We ran r²SCAN+rVV10//rev-vdW-DF2 on AlH(CH3)2* on Al/Sc-terminated Al3Sc(111) precovered with 8.6 Cl*/nm² (in-plane cell area 1.16 nm²) (remark: the same calculation in rev-vdW-DF2 missed its lab check on clean surfaces) and found that its adsorption energy (negative values indicate binding) is -1.42 eV.
When polar orthorhombic (Pca21) HfO2 with Sc on 3.12% of the cation sites and P on 3.12% of the cation sites (fully relaxed Hf30ScPO64 supercell, one special quasi-random structure) is calculated with LDA (remark: not checked against measurements), the Hill-averaged bulk modulus is 220 GPa and the shear modulus (Voigt–Reuss–Hill average) is 108 GPa.
We ran HISS on vanadium (V, which isn't a vacancy) on Si's site next to a vacancy of C in 4H-SiC [P63mc] (on the hexagonal site of C and the quasi-cubic site of Si, net spin 0 μB at charge -1 and 1 μB at charge -2, in a metastable form at charge -1) (remark: may be a broken-symmetry spin state; such values missed their lab check) and found that its emission FWHM at 0 K for electron capture in charge state -1 is 0.39 eV and its full width at half maximum of the emission band at 0 K for hole capture at charge -2 is 0.41 eV.
When CF2 adsorbed on OH-terminated Si(111), with one OH on each top Si atom (not dissociated, surface concentration 0.87E14 cm-2) is calculated with r²SCAN+rVV10 (remark: an idealized termination; at best metastable, as a reacted form is lower in r2SCAN+rVV10), the shortest non-bonded adsorbate C to surface H distance is 1.92 angstrom and the largest C-F bond length change, adsorbed minus free molecule is -0.003 angstrom.
We ran HSE06 on a Ge vacancy near the interface of pseudomorphic Si on Si0.75Ge0.25(001) (2.1 Å into the Si0.75Ge0.25 from interface 1, at a site bonded to 4 Si) (remark: one site in one model) and found that its total spin magnetic moment (q = -2) is 0.00 μB and its R_min(Si-Si) across the vacancy (charge -2) is 2.59 angstrom.
We ran r²SCAN molecular dynamics on a recoil event initiated on the nitrogen sublattice of Si2N2O (sinoite structure with c < b < a, coordination 3 Si, 200-atom supercell at 0 K, recoil ≈3° away from [010], 26° from the nearest bond vector, path missing the N atom 2.8 Å ahead by 0.6 Å, one trajectory with a 27.1 eV recoil) and found that its excess potential energy over the defect-free crystal at t = 2.33 fs is 4.78 eV, its excess potential energy over the defect-free crystal at t = 3.51 fs is 10.72 eV, its excess potential energy over the defect-free crystal at t = 5.45 fs is 13.61 eV, its excess potential energy over the defect-free crystal at t = 8.03 fs is 8.26 eV, its excess potential energy over the defect-free crystal at t = 11.82 fs is 11.61 eV and its excess potential energy over the defect-free crystal at t = 17.12 fs is 14.56 eV.
When the gas-phase reaction Hf(OMe)3(OtBu) → Hf(OMe)3 + OtBu is calculated with a collision-limit estimate on ωB97M-V//PBE0-D3(BJ) (remark: not checked against measurements), the log10 k_∞ (s⁻¹), upper bound, 200 °C is -34.6, the log10 k_∞ (s⁻¹), upper bound, 300 °C is -25.0 and the log10 k_∞ (s⁻¹), upper bound, 400 °C is -18.2.
We ran one-shot HSE06 on r²SCAN+rVV10 orbitals and geometries on a substrate-free Hf0.5Zr0.5O2 film with a thickness of 6 cation layers, cut parallel to the (010) plane of the polar Pca21 crystal (polar axis c, Hf and Zr in alternate planes, 2×1 cell, bare, doped with 1 Ge for Hf per 53 Å² cell, dopants in the middle layers) (remark: not checked against measurements) and found that its solution energy E_sol of Ge from rutile-type GeO2, with release of monoclinic HfO2 is 0.364 eV per Ge.
We ran PBE0-D3(BJ)//ωB97X-D3(BJ) on the gas-phase dissociative ionization e⁻ + Co(CO)2(NO)(PMe3) → Co(CO)(NO)(PMe3) + CO⁺ + 2 e⁻ (remark: not checked against measurements) and found that its thermochemical onset at 0 K is 15.55 eV.
We ran binary-encounter-Bethe (BEB) theory on G0W0 levels//ωB97X-D3(BJ) on gaseous c-C4F8 (name: octafluorocyclobutane) (remark: not checked against measurements) and found that its electron collisional ionisation rate coefficient in a Maxwellian plasma with kT_e = 2 eV is 3.4e-17 m³/s, its electron collisional ionisation rate coefficient in a Maxwellian plasma with kT_e = 3 eV is 5.4e-16 m³/s, its electron collisional ionisation rate coefficient in a Maxwellian plasma with kT_e = 5 eV is 6.4e-15 m³/s and its electron collisional ionisation rate coefficient in a Maxwellian plasma with kT_e = 10 eV is 5.5e-14 m³/s.
We ran r²SCAN on HSE06 geometries on Ni on Mg's site in MgO [Fm-3m] (charge +1, spin 1/2, about D4h symmetry, nucleus: Ni with 6 O at 1.94 to 2.13 Å, part of the defect and with the most spin) (remark: not checked against measurements) and found that its ⁶¹Ni quadrupole coupling constant is -37.6 MHz.
When a Cl atom (in Cl4Si2; bonded to Si; one of 4 alike) of reacted Si2Cl6 (split into Cl4Si2 (on O) and 2 × Cl (on Hf)) on bare monoclinic HfO2(001) (coverage 0.95 per nm²) is calculated with HSE06 ΔSCF on r²SCAN+rVV10 geometries (remark: its lab check passed, but had no case like this; the surface is metastable, as it has a lower form; other products may be lower), the binding energy E_b of the chlorine 2p3/2 level with respect to the vacuum level of the surface without adsorbates (calibrated to one measured line) is 204.57 eV.
We ran r²SCAN with a full core hole on an O atom (of a hydroxyl; neighbours In at 2.23 Å (which has 6 O), In at 2.30 Å (6 O), In at 2.48 Å (6 O); H at 0.974 Å; 0.97 Å from the defect) at interstitial H (charge +1; as a hydroxyl; nearest metals In at 2.6 Å, Zn at 2.7 Å, In at 2.8 Å, In at 2.8 Å and Ga at 2.9 Å) in amorphous In-Ga-Zn-O (In:Ga:Zn = 5:1:6) (remark: such values missed their lab check; a learned potential made the glass) and found that its O K-edge NEXAFS onset shift referenced to the same atom without the defect is 2.02 eV and its O K-edge NEXAFS centroid shift referenced to the same atom without the defect is 0.84 eV.
We ran RPBE//r²SCAN+rVV10 on the reaction GeH3CH3(g) → GeH2CH3* + H* (dissociative adsorption) at neighbouring atoms of two dimers in one row (bare Ge and bare Ge) on bare Ge(001)-2×1 surface (A = 2.56 nm² per surface cell) (remark: r2SCAN+rVV10 missed its lab check on barriers) and found that its activation barrier from the adsorbed state is 0.50 eV, its TS energy vs. separated reactants is 0.67 eV, its reverse barrier is 1.43 eV and its overall reaction barrier, maximum energy rise from any state to a subsequent state is 0.67 eV.
We ran r²SCAN+rVV10 on Ga/P co-substituted rutile TiO2 (1 Ga and 1 P per 16 f.u., each replacing one Ti) (minimum-energy configuration among those examined, symmetry P1, at zero applied stress) (remark: not checked against measurements; the rutile cell can't hold a distortion that may lower it) and found that its largest O displacement magnitude u_max from ideal positions is 0.54 angstrom.
When an O atom (bonded to 2 In and 2 Ga; 3.75 Å from the defect) at an O vacancy holding two H (charge +2; as one H on metal and a hydroxyl; the missing O was bonded to 2 In and 1 Ga; nearest metals Ga at 1.9 Å, In at 2.7 Å, Ga at 3.0 Å, Ga at 3.2 Å and In at 3.4 Å) in amorphous In-Ga mixed oxide with a molar In-to-Ga ratio of 1:2 is calculated with HSE06 on r²SCAN geometries (remark: such values missed their lab check; a learned potential made the glass), the ¹⁷O QCC (C_Q) is 3.40 MHz.
We ran r²SCAN ΔSCF on r²SCAN+rVV10 geometries on a Zr atom (in C9H24N3Zr; bonded to 3 N, and to 3 O of the surface) of the adsorbed product of the step O-H* + Zr(NEtMe)4 → O-Zr(NEtMe)3* + HNEtMe on hydroxylated (001) face of monoclinic-phase ZrO2 bearing 7.5 bridging OH groups per square nanometer (θ = 0.93 nm⁻²) (remark: its lab check passed, but had no case like this; its calibration, in a metal, may not carry over; the product may have lower forms; less sure for a transition metal in a compound) and found that its binding energy E_b of the zirconium 3d5/2 level with respect to the vacuum level of the surface without adsorbates (calibrated to one measured line) is 185.68 eV.
We ran r²SCAN on hexagonal TiB2 [P6/mmm] (AlB2-type phase, stretched in the [2-1-10] direction under uniaxial stress conditions) and found that its true stress at 15% elongation is 64.0 GPa and its true stress at 17.5% elongation is 68.7 GPa.
When a C atom (in C2H6N; bonded to 3 H and N; one of 2 alike) of reacted Ta(NMe2)5 (split into C8H24N4Ta (on Al and N) and C2H6N (on Al)) on clean AlN(10-10) (θ = 0.59 nm⁻²) is calculated with r²SCAN ΔSCF on r²SCAN+rVV10 geometries (remark: not checked against measurements; other products may be lower), the C 1s core-level shift vs. C bonded to 3 H and N in gas-phase Ta(NMe2)5 is -0.56 eV, the initial-state part of the C 1s shift (relative to C bonded to 3 H and N in gaseous Ta(NMe2)5) is 0.45 eV and the final-state (screening) part of the C 1s shift (relative to C bonded to 3 H and N in gaseous Ta(NMe2)5) is -1.01 eV.
When the recoil ejection of Cu from the surface of initially clean Cu(111) surface with H at a coverage of 27.3 × 10¹⁴ cm⁻² (θ = 0° kick along the outward normal to Cu, anchored by 9 Cu-Cu and 4 Cu-H bonds, 0.98 Å below the highest atom, 0.66 nm² cell, 0 K) is calculated with r²SCAN molecular dynamics (remark: this method missed its lab check on differences between elements' cohesive energies; may be off, as the trajectory didn't conserve energy well; it probably has to squeeze past another atom), the E_th (Cu ejected as CuH) is 5.87 eV.
We ran ωB97M-V//r²SCAN+rVV10 on the ligand transfer F* + SiCl4 → Cl* + SiFCl3, which hands Cl to a top Al atom (originally bonded to 2 O and 2 F; already with 1 Cl in place of as many F) on surface-fluorinated α-Al2O3(0001), 10.2 F nm⁻² (surface area of 1.37 nm² per cell) (remark: r2SCAN+rVV10 missed its lab check on barriers; a lower path may exist; other bonds change too; the product has a lower form; the starting surface has a lower form) and found that its overall barrier including desorption (largest rise from any state to a later one) is 2.48 eV.
When the [Zr(C2H3O2)2(H2O)4]2+ cation in aqueous media (dodecahedral, singlet, ligand bound by 4 carboxyl O; ligand, in any protonation state: acetate) is calculated with ωB97M-V/SMD//B3LYP-D4 with no outer waters, the Zr partial atomic charge (IAO) is 1.86 e, the mean intrinsic atomic orbital charge per acetate ligand is -0.42 e, the mean IAO charge of the aqua ligands is 0.25 e and the IAO partial charge of the most positively charged hydrogen atom is 0.457 e.
We ran r²SCAN on Tl-doped Si3Ge (P-4m2, 1.5×10²¹ cm⁻³, 4.17% of Si sites substituted) (ordered alloy host, neutral dopants in a periodic supercell, site with 2 Si and 2 Ge neighbors, lattice fixed at undoped r2SCAN values, C_2v site, without spin-orbit coupling) (remark: not checked against measurements; another form is close in energy, and other methods may prefer it) and found that its dopant-induced VB edge shift (host-core reference) is 0.332 eV, its fraction of spectral weight preserved at the valence band edge is 79 %, its Tl contribution to the valence band maximum is 10 %, its doping-induced conduction band edge shift (aligned at the host cores) is 0.103 eV, its unfolded weight at the conduction band edge E_c is 93 % and its fraction of the conduction band edge state on thallium is 1.8 %.
When ZrO2, tetragonal, S.G. P42/nmc, 6.25% of cation sites occupied by Sn (coherent with the (001) plane of the polar phase at -2% biaxial strain, in its own most stable orientation, one SQS supercell (Zr30Sn2O64)) is calculated with PBEsol (remark: not checked against measurements), the mean optical dielectric constant is 5.55.